We ran hybrid DFT (HSE06) on stannite-type CuMn2InSe4 (-0.5% uniaxial strain along [110]) and found that its theoretical minimum direct energy gap is 1.904 eV, its hole conductivity effective mass (directional harmonic mean) is 0.547 m0, its highest spin magnetic moment among all atomic sites is 4.510 Bohr magnetons, its ΔE vs. the undeformed cell is 0.099 meV per atom and its axial stress under uniaxial loading (tensile positive) is -0.261 GPa.
We ran hybrid DFT (HSE06) on Ga5Al3Sb8 in R3m and found that its theoretical minimum direct energy gap is 1.019 eV.
We ran B3LYP on arsenic triselenide in C2/m, #12 (at 1.5 GPa) and found that its theoretical minimum direct energy gap is 1.462 eV. As measured, As2Se3 (phase not stated) at ambient pressure has a smallest direct gap of 2.0 eV (single crystal, 300 K, optical absorption).
We ran LAK on In4GeSb2Te in I-42m, #121 and found that its theoretical minimum direct energy gap is 0.332 eV.
When Mg2SiO4 in C2/m is calculated with mTASK, the theoretical minimum direct energy gap is 7.140 eV. As measured, Mg2SiO4 (forsterite, Pnma) has a band gap of 8.4 eV (single crystal).
When C6HF5O in Cc, #9 (-1% uniaxial strain along [100]) is calculated with HSE06+D3(BJ), the theoretical minimum direct energy gap is 4.350 eV, the ΔE vs. the undeformed cell is 0.004 meV per atom and the axial stress under uniaxial loading (tensile positive) is -0.003 GPa.
We ran revM11 on hafnium monosulfide in I41md, #109 (remark: doubtful) and found that its theoretical minimum direct energy gap is 4.365 eV.
We ran DFT (LDA) on AgCdSbS4 in I-4, #82 and found that its theoretical minimum direct energy gap is 0.730 eV.
We ran hybrid DFT (HSE06) on Sr2AsI in R-3m and found that its theoretical minimum direct energy gap is 2.362 eV, its hole conductivity effective mass (directional harmonic mean) is 0.659 m0, its GH is 17.22 GPa, its Hill-averaged Young's modulus is 42.79 GPa, its C11 is 57.81 GPa and its C12 is 16.18 GPa.
We ran DD-r2SCANH on strontium tin hydride (Sr2SnH8) in C2/m, #12 (+2% biaxial strain in the (001) plane) and found that its theoretical minimum direct energy gap is 4.384 eV.
We ran hybrid DFT (HSE06) on lutetium scandium oxide (LuSc3O6) in R-3, #148 and found that its theoretical minimum direct energy gap is 5.926 eV and its median of the optical transition energies is 10.22 eV.
When Mo3SSe5 in Cm, #8 (-0.75% biaxial strain in the (001) plane) is calculated with HSE06+D3(BJ), the theoretical minimum direct energy gap is 1.961 eV.
When GeBiSe in C2/m, #12 is calculated with r2SCAN+D3(BJ) (remark: doubtful: the gap is so narrow that the bands may be crossed or inverted), the theoretical minimum direct energy gap is 0.278 eV.
We ran HSE06@PBE on a freestanding sheet of platinum dioxide (on the lattice of SnO2) and found that its theoretical minimum direct energy gap is 3.638 eV.
When Sn6H16O4P2 in P-1, #2 is calculated with vdW-DF-cx, the theoretical minimum direct energy gap is 2.268 eV.
When chalcopyrite zinc silicon arsenide is calculated with B3LYP, the theoretical minimum direct energy gap is 2.282 eV. Experiment gives ZnSiAs2 (I-42d) a smallest direct gap of 2.13 eV (chalcopyrite, 300 K, A transition, pseudodirect material).
When In4GaAlAs6 in Cm (+1.6% biaxial strain in the (001) plane, other dimensions held) is calculated with DFT (r2SCAN), the theoretical minimum direct energy gap is 0.204 eV.
When Pb2MgSSe2 in I4mm, #107 (on the lattice of Pb2CdSSe2) is calculated with hybrid DFT (HSE06), the theoretical minimum direct energy gap is 1.611 eV.
When Sr2ZnAsPO8 in R3m, #160 is calculated with hybrid DFT (HSE06), the theoretical minimum direct energy gap is 4.148 eV and the median of the optical transition energies is 12.36 eV.
When Cu2HgTiSe2Te2 in C2, #5 is calculated with DFT (r2SCAN), the theoretical minimum direct energy gap is 0.354 eV.
We ran hybrid DFT (HSE06) on Mg2Cd3S4Se in Imm2 and found that its theoretical minimum direct energy gap is 2.639 eV.
When C18H10Cl2 in P-1, #2 (at 2 GPa) is calculated with r2SCAN+rVV10, the theoretical minimum direct energy gap is 1.113 eV.
We ran DD-RSH-CAM on monoclinic carbon tetrabromide (at 6 GPa) and found that its theoretical minimum direct energy gap is 4.184 eV.
When ordered Cd0.5Zn0.5S0.75Te0.25 in R3m, #160 is calculated with PBE0, the theoretical minimum direct energy gap is 1.187 eV.
When C4H2N4S4 in C2/c, #15 (at 3 GPa) is calculated with HSE06+D3, the theoretical minimum direct energy gap is 4.277 eV.
We ran vdW-DF on ordered In0.625Ga0.375P0.5As0.5 in Cm, #8 (+1.5% biaxial strain in the (010) plane, other dimensions held) (remark: doubtful: the gap is so narrow that the bands may be crossed or inverted) and found that its theoretical minimum direct energy gap is 0.084 eV.
When C4Si in R3m (+2.4% uniaxial strain along [0001], other dimensions held) is calculated with hybrid DFT (HSE06), the theoretical minimum direct energy gap is 4.180 eV.
We ran revM11 on alpha-bismuth selenide (-1.5% uniaxial strain along [1-100]) and found that its theoretical minimum direct energy gap is 5.396 eV. In experiments on unstrained Bi2Se3 (tetradymite, R-3m), the band gap is 0.27 eV (298 K).
We ran hybrid DFT (HSE06) on Mg2AlBiO6 in R3 and found that its theoretical minimum direct energy gap is 3.338 eV.
When Mg2In3GaO8 in R-3m is calculated with r2SCAN0, the theoretical minimum direct energy gap is 4.867 eV.
We ran GW (G0W0 from HSE06) on In3Al3P2As4 in P3m1, #156 and found that its theoretical minimum direct energy gap is 1.585 eV and its median of the optical transition energies is 5.061 eV.
We ran DD-r2SCANH on rubidium copper calcium sulfide (RbCuCaS2) in Cmme, #67 and found that its theoretical minimum direct energy gap is 4.565 eV.